First-principles data

gaseous BBr3(py), name: tribromo(pyridine)boron | ωB97X-D3(BJ) | largest ∠Br–B–N 111 deg